## diamond cubic Si, Tc_i center, charge -1, spin 1, about Td symmetry, nucleus: Si with 4 Si at 2.35 to 2.36 Å, 4.49 Å from the atom with the most spin, mean of 12 alike
DD-PBE0 on HSE06 geometries results
remark: sensitive to the k-mesh; the isotropic part lacks core polarization
isotropic hyperfine interaction with the ²⁹Si nucleus: -11.7 MHz
A_dip(²⁹Si) (A∥ = A_iso + 2A_dip): -0.32 MHz